Formula  Symmetry  Theory  Lowest optical phonon at the zone centre (negative if imaginary) [cm⁻¹]
AlGa5N6  No. 8  GFN1-xTB (tight binding)  96.75